Computed values

At the PET-OMAD-S (machine-learned potential) level, V$_{3}$GaC$_{2}$ [P6$_{3}$/mmc] (remark: without LO-TO splitting) shows a maximum zone-center phonon frequency (no LO-TO splitting) of 671 cm⁻¹.

According to GGA-PBEsol, beta-tungsten monoboride [Cmcm] (uniaxial strain ∥ [010]: -1.2%) has a computed energy band gap of 0.00 eV. Measurements on unstrained WB (β, orthorhombic Bf CrB-type, Cmcm) find a band gap of 0 eV (metallic, no gap).

According to GGA-PBEsol, PbCd4SeTe4 [R3m] (remark: without LO-TO splitting) has a maximum zone-center phonon frequency (no LO-TO splitting) of 171 cm⁻¹.

According to r2SCAN+D3(BJ)-ATM, Ba$_{2}$ScAuO$_{4}$ [P4/mmm] (remark: without LO-TO splitting) has a maximum zone-center phonon frequency (no LO-TO splitting) of 687 cm⁻¹.

At the r2SCAN+D3(BJ) level, 1T-vanadium ditelluride [P$\bar{3}$m1] (biaxially strained by -4.5% in the (0001) plane) shows a DOS near E$_{F}$ (about ±0.2 eV) of 0.574 states/eV per atom, an avg. Fermi velocity v$_{F}$ of 2.385 10⁵ m/s, a spin polarization P close to the Fermi level of 70.11 %, a maximum atom-resolved spin moment of 1.605 μB, a total energy per atom referenced to zero strain of 23.59 meV per atom and an average in-plane stress (tensile positive) of -3.707 GPa.

According to r²SCAN, TiMoCN [I$\bar{4}$m2] has a cell volume per atom of 10.0 A^3/atom.

According to r²SCAN, LaLu3O6 [Pmn21] has an average distance from Lu to its 6 nearest neighbors of 2.294 angstrom.

At the MACE-MPA-0 (machine-learned potential) level, Ta2Ti3C2N3 [P-6m2] shows a formation energy from the elements of -0.91 eV/atom.

According to HSE, HfTa$_{2}$C$_{3}$ [Immm] (remark: without LO-TO splitting) has a maximum zone-center phonon frequency (no LO-TO splitting) of 670 cm⁻¹.

According to GGA-PBEsol, Al$_{3}$As$_{2}$Sb [Pmn2$_{1}$] (remark: doubtful) has a direction-averaged optical dielectric constant of 10.55, a mean phonon thermal conductivity κ$_{ph}$ at a temperature of 300 K of 27.08 W/m·K, a directionally averaged lattice thermal conductivity at 300 K without isotope scattering of 27.34 W/m·K and an isotropically averaged refractive index n(λ → ∞) of 3.248.

According to r²SCAN, Ca$_{2}$Bi$_{2}$AlBO$_{8}$ [Cm] (remark: doubtful) has a conduction-band effective mass of 1.00 m_0.

At the AM05+SOC level, CaHfSb [P4/nmm] shows a formation energy from the elements of -0.68 eV/atom.